Calculated properties

Q: What does B1WC give for CsNaSe in P4/nmm?
A: The computed smallest direct gap is 3.124 eV.